Formula & Case & Method & Remark & E$_{b}$ (positive if bound) relative to an isolated NH$_{2}$ radical at fixed charge 0 [eV] & Binding energy (bound if positive) w.r.t. the free NH$_{2}$ radical, p-type limit with E$_{F}$ at the VBM of Si [eV] & NH$_{2}$-radical binding energy, positive if bound, Fermi level at the gap center of Si [eV] & NH$_{2}$ binding energy vs. the free radical, positive when bound, E$_{F}$ at the Si CBM [eV] \\
\hline
Si_3≡Si• + NH$_{2}$ near the Al$_{2}$O$_{3}$/Si(001) interface & 0.9 Å into the Si from interface 1, the upper (001) face of Si against Al2O3 & DFT-r2SCAN & one site in one model; the site was built around H, so may be tight; a lower structure may be missing; the passivant also bonds to other atoms; its depth differs with its charge; not checked against measurements & 3.69 & 3.69 & 3.69 & 3.31 \\